When Mo on Ga's site in wurtzite GaN [P63mc] (charge +2, spin 1/2, about Cs symmetry, nucleus: N with 1 Mo at 1.91 Å and 3 Ga at 2.01 to 2.05 Å, 1.91 Å from the atom with the most spin, mean of 2 alike) is calculated with HSE, the smallest-magnitude principal value of the ¹⁴N hyperfine tensor is 1.72 MHz, the principal component of A(¹⁴N) with the second-largest magnitude is -4.41 MHz, the ¹⁴N HFC tensor principal value of greatest magnitude is -5.15 MHz and the core contribution to A$_{iso}$(¹⁴N) is -0.53 MHz. We ran HSE on a defect pair of a Zn dopant on an Al site and a Ge dopant on an Al site (Zn$_{Al}$–Ge$_{Al}$) in aluminium nitride (AlN) (charge +1, spin 1/2, about C1 symmetry, nucleus: N with 3 Al at 1.84 to 1.89 Å and 1 Zn at 1.96 Å, 3.29 Å from the atom with the most spin) and found that its smallest-magnitude principal value of the ¹⁴N hyperfine tensor is -1.13 MHz, its principal component of A(¹⁴N) with the second-largest magnitude is -1.18 MHz, its ¹⁴N HFC tensor principal value of greatest magnitude is 8.68 MHz and its core contribution to A$_{iso}$(¹⁴N) is -3.18 MHz. When Mg on B's site next to Si on B's site in BN [F-43m] (charge +1, spin 1/2, about Cs symmetry, nucleus: N with 4 B at 1.56 to 1.57 Å, 2.32 Å from the atom with the most spin) is calculated with HSE, the smallest-magnitude principal value of the ¹⁴N hyperfine tensor is 0.85 MHz, the principal component of A(¹⁴N) with the second-largest magnitude is 0.94 MHz, the ¹⁴N HFC tensor principal value of greatest magnitude is 15.0 MHz and the core contribution to A$_{iso}$(¹⁴N) is -4.54 MHz.